Calculated properties

[r2SCAN molecular dynamics] Si(100)-(2×1) with F-saturated dimers (1 F on each dimer Si), one impact of a neutral 35 eV Ar atom, incident along the normal, on a line that passes 1.31 Å from Si 2.5 Å below the top and 0.63 Å from Si 3.9 Å below the top, slab at 0 K (remark: not checked against measurements; one trajectory, not a mean): relaxed depth of the Ar that stays (below the host's highest atom, negative above it) = 2.5 Å, distance from the Ar that stays to the nearest Si atom (after relaxing) = 2.57 Å, number of the slab's bonds left broken (between the atoms that remain, after relaxing) = 3, number of new bonds in the slab (between the atoms that remain, after relaxing) = 2